Q: What does PBEsol on HSE06 geometries give for a Hf–Y defect pair (HfLa–YLa) in hexagonal lanthanum(III) oxide [P3̄m1] (charge 0, spin 1/2, about C1 symmetry, nucleus: La with 7 O at 2.34 to 2.67 Å, 6.59 Å from the atom with the most spin) (remark: the isotropic part lacks core polarization)?
A: The isotropic part of the ¹³⁹La hyperfine tensor is 19.5 MHz and the b(¹³⁹La) (A∥ = a_iso + 2b) is -0.41 MHz.